First-principles data

* orthorhombic In2LaRh (001) (Cmcm), 4.0 Å film: DFT-HSE06 (remark: doubtful) density of states within about 0.2 eV of the Fermi energy 1.162 states/eV per atom
* tetragonal Ca3Y (P4/nmm), neutral Ca monovacancy (site 2 of 3), 32-atom cell: DFT-PBEsol density of states within about 0.4 eV of the Fermi energy 1.314 states/eV per atom
* tetragonal HfN5NbZr3 (110) (I4mm), 4.5 Å film: DFT-HSE06 calculated band gap E_g 0.00 eV
* monoclinic MgO8V4 (Pm), neutral O monovacancy (site 5 of 8), 26-atom cell: DFT-r2SCAN average outward displacement of the defect's nearest neighbors 0.067 Å, maximum host-atom displacement 0.187 Å
* TiV2Mn (Immm): DFT-PBEsol density of states within about 0.4 eV of the Fermi energy 1.028 states/eV per atom, isotropic shear modulus μ (Hill approximation) 54.92 GPa, VRH Young's modulus 150.7 GPa, isotropic Poisson ratio (VRH) 0.372, v_L (polycrystal) 6.387 km/s, speed of sound (shear waves, polycrystal) 2.882 km/s
* hexagonal GaMgPt2 (10-10) (P63/mmc), 11.0 Å film: DFT-r2SCAN density of states within about 0.2 eV of the Fermi energy 0.378 states/eV per atom
* tetragonal Au3Mn (100) (I4/mmm), 8.0 Å film: BEEF-vdW (remark: doubtful) density of states within about 0.2 eV of the Fermi energy 0.551 states/eV per atom
* tetragonal FeTaZr2 (110) (P4mm), 4.4 Å film: DFT-HSE06 calculated band gap E_g 0.00 eV
* orthorhombic CrFeMnNi5 (Immm): DFT-PBEsol (remark: doubtful) B_0 207 GPa
* hexagonal AlCa2Zn3 (P63/mmc), Zn-site Mg, 1 in 18: r2SCAN+SOC (remark: doubtful: it includes the strain energy of another functional's geometry) substitution energy E_sub 0.42 eV
* monoclinic Al2Co2Ni3 (100) (C2/m), 11.2 Å film: DFT-PBEsol surface energy per unit area 2.56 J m-2
* monoclinic AsBiIr2S2 (P21): MN15 (remark: doubtful: it includes the strain energy of another functional's geometry) E_mix (ref. IrBiS and IrAsS, both P213) 68.32 meV atom⁻¹